With r2SCAN, we obtain for the (111) intrinsic stacking fault in cubic Ru (ruthenium) (Fm-3m) (3% out-of-plane compression, with work against the resulting constant stress counted in the energy) (remark: rough) an expansion normal to the fault plane of -0.09 Å.
With r2SCAN, we obtain for the antiphase boundary on (112) in AlAs (F-43m) (after sliding sideways from the ideal structure, mean of two inequivalent boundaries) an expansion normal to the fault plane of 0.111 Å.
Calculations on the ISF in Cd$_{0.917}$Zn$_{0.083}$Te (zinc blende, random alloy, (111) fault plane) (neglecting segregation) with r2SCAN yield an expansion normal to the fault plane of 0.018 Å.
With r2SCAN, we obtain for the I$_1$ stacking fault on (0001) in hexagonal Re (rhenium) (P6$_3$/mmc) (normal strain of +3% across the plane (positive = tensile), σ$_⊥$ held at the resulting value and its work included) (remark: rough) an expansion normal to the fault plane of 0.00 Å.
With r2SCAN, we obtain for the anti-phase boundary on the (110) plane in cubic BAs (boron arsenide) (F-43m) (after in-plane rigid-body translation from the ideal structure, hole concentration 2×10²⁰ cm⁻³) an expansion normal to the fault plane of 0.005 Å.
With r2SCAN, we obtain for the IDB* configuration of the (10-10) inversion domain boundary in hexagonal AlN (aluminum nitride) (P6$_3$mc) (10×10²⁰ h⁺/cm³ in the valence band) an expansion normal to the fault plane of 0.028 Å.
Calculations on the cubic stacking inclusion, four layers thick, on (0001) in hexagonal BN (boron nitride) (P6$_3$mc) (for the pair of bounding faces) with r2SCAN yield an expansion normal to the fault plane of -0.077 Å and a change in electron potential energy across the fault in the direction of the cation face of -0.169 eV.
Calculations on the hexagonal stacking inclusion, four layers thick, on (111) in cubic GaSb (gallium antimonide) (F-43m) (for the pair of bounding faces) with r2SCAN yield an expansion normal to the fault plane of 0.067 Å and a change in electron potential energy across the fault in the direction of the cation face of -0.036 eV.
Calculations on the double Shockley-type stacking fault (DSSF) with Zhdanov notation (6,2) on (0001) in hexagonal SiC (silicon carbide) (P6$_3$mc) (4H stacking, Zhdanov sequence taken in the direction of the Si face, electron density of 10×10²⁰ /cm³ in the conduction band) with r2SCAN yield an expansion normal to the fault plane of -0.023 Å.
Calculations on the hexagonal stacking inclusion, four layers thick, on (111) in cubic GaN (gallium nitride) (F-43m) (for the pair of bounding faces) with r2SCAN yield an expansion normal to the fault plane of -0.013 Å and a change in electron potential energy across the fault in the direction of the cation face of 0.356 eV.